- near-interfacial O vacancy in the Al2O3/In0.5Ga0.5As(001) heterostructure (As-terminated substrate), 1.8 Å into the amorphous Al2O3 from interface 1, the upper As-terminated (001) face of In0.5Ga0.5As against Al2O3, total charge 0, reaction: the O vacancy + H2 → 2 H on its cations: HISS (remark: one path at one site in one model; an end point may not be fully relaxed; not checked against measurements) reverse barrier 1.93 eV
- diamond-cubic Ge (Fd-3m), Al on Ge's site next to interstitial F, in its lowest form at each charge: HSE E_f(strained) − E_f(unstrained) for q = -2 at EF = E_VBM, hydrostatic ΔV/V0 = -1.5% 75 meV, E_f(strained) − E_f(unstrained) for q = -2 at EF = E_VBM, hydrostatic ΔV/V0 = +1.5% -75 meV, formation energy relative to the unstrained crystal at -2% biaxial strain in the (001) plane, most stable orientation, defect charge -2, Fermi energy at the valence band edge -73 meV, strain-induced shift in formation energy for the lowest-energy defect orientation, uniaxial stress along [110], -1% strain, q = -2, EF = E_VBM -124 meV, strain-induced shift in formation energy for the lowest-energy defect orientation, uniaxial stress along [110], +1% strain, q = -2, EF = E_VBM -140 meV
- gas-phase addition pathway from RuOF4 + HBr to Ru(OH)BrF4: ωB97X-D3(BJ) Ru Hirshfeld charge (first reactant) 1.00 e, separation between the H and Br atoms of the second reactant's reacting bond 1.42 Å, Mayer bond order in reactant 2 of the H–Br bond involved in the reaction 0.99
- monoclinic HfO2, nearest-neighbor C_O–V_O pair, at O sites with 4 Hf neighbors (average 2.20 Å) and 3 Hf neighbors (average 2.08 Å), spin moment 1 μB in the -1 charge state and 0 μB in the -2 charge state, with the -2 charge state in a metastable structure: DD-r²SCAN (remark: the host also self-traps holes; such values missed their lab check) vertical emission energy for radiative hole capture at charge state -2 4.49 eV, E_abs for hole photoemission to the valence band from q = -1 (vertical) 6.43 eV
- one adsorbed Mo atom on a (111)-oriented Ag substrate compressed by 1.5% along both in-plane directions: RPBE (remark: not checked against measurements) ΔE_hop, easy direction 0.024 eV
- N on O's site near the interface of amorphous HfO2 on amorphous InGaZn4O7, 1.7 Å into the amorphous HfO2 from interface 2, at a site bonded to 3 Hf: TASK (remark: one site in one model; a metastable level in HSE06; includes a wider rearrangement of the stack; the same calculation in HSE06 missed its lab check) Et − Ev (0/-1), a-InGaZn4O7 0.91 eV
- beta-Ga2O3, Tc on Ga's site, charge +2, spin 1, on the Ga site with 6 O at a mean 2.00 Å, about C1 symmetry, nucleus: Ga with 4 O at 1.82 to 1.87 Å, 3.39 Å from the atom with the most spin: r²SCAN on HSE06 geometries (remark: the isotropic part lacks core polarization; in a test radical the isotropic part was over 25% off the all-electron value) A_iso(⁶⁹Ga) 25.8 MHz, ⁶⁹Ga anisotropic hyperfine parameter b (A∥ = a + 2b) 2.08 MHz
- AlOs (Pm-3m, #221), free-standing 1.21 nm diameter [110] nanowire, 36 atoms per unit cell, composition Al18Os18: RPBE on rescaled r²SCAN geometries (remark: functionals differ widely on its moments) Fermi-level DOS per atom 0.799 states/(eV atom)